4H-SiC in P6_3mc, hexagonal, B dopant on a Si site complexed with an O dopant on a C site (B_Si–O_C), 4H polytype, charge state +1, point group Cs by PBEsol at r²SCAN's lattice -> mean distance from B to 3 C neighbours (for the defect's B) 1.629 Å, mean distance from O to 3 Si neighbours (for the defect's O) 1.852 Å